Computed values

With DFT-LDA, we obtain for TiTa$_4$Fe$_5$ (P4/mmm, no. 123) a calculated band gap of 0.00 eV.
Calculations on CdH$_{12}$TeO$_9$ (R3, no. 146) (pressure: 3 GPa) with PET-MAD-S 1.6 (machine-learned potential) yield a volume of 8.9 Å³ per atom.
Calculations on RbTlCu$_2$H$_4$ (F$\bar{4}$3m, no. 216) (fixed RbKCu$_2$H$_4$ cell) with HSE06 hybrid DFT yield a mean electron effective mass of 0.40 electron masses.
Calculations on Hg$_2$Zn$_5$S$_7$ (R3m, no. 160) with PET-OMAD-S (machine-learned potential) yield a shear modulus (Hill average) of 26.28 GPa, a Young's modulus (Hill average) of 69.93 GPa, an elastic constant C11 of 100.6 GPa, an elastic constant C12 of 51.54 GPa, an elastic constant C13 of 45.77 GPa and an elastic constant C33 of 136.0 GPa.
With PET-OMat-S (machine-learned potential), we obtain for TaMoN$_2$ (P$\bar{6}$m2, no. 187) a lowest optical phonon at the zone centre (negative if imaginary) of 148.8 cm⁻¹.
Calculations on TaNbN2 (P-3m1) with DFT-LDA (remark: doubtful: it includes the strain energy of another functional's geometry) yield a formation energy of -1.39 eV per atom.
Calculations on InCuAl$_2$O$_4$ (P$\bar{6}$m2, no. 187) (uniaxially strained by -2.25% along [11$\bar{2}$0], zero transverse strain) with r2SCAN meta-GGA yield a lowest optical phonon at the zone centre (negative if imaginary) of 60.86 cm⁻¹.
With HISS, we obtain for Hf$_2$CuCo$_3$ (P6$_3$/mmc, no. 194) a calculated band gap of 0.00 eV.
With EAM (force field), we obtain for W$_6$Cu$_7$ (R$\bar{3}$m, no. 166) (+1% axial strain in the [1$\bar{1}$00] direction) a volume of 13.9 Å³ per atom.
Calculations on CuAlF$_6$ (R$\bar{3}$, no. 148) with optPBE-vdW yield a largest spin moment on one atom of 1.116 μB.
With GGA-PBEsol, we obtain for barium difluoride (BaF$_2$) (P6$_3$/mmc, no. 194) (pressure: 16 GPa) a hole mass (harmonic mean over directions) of 1.824 m_e and a median energy of the optical transitions of 13.14 eV.
With WC, we obtain for BeZnTe$_2$ (P$\bar{4}$m2, no. 115) (under biaxial strain of +1.5% in the (001) plane) a volume of 25.2 Å³ per atom.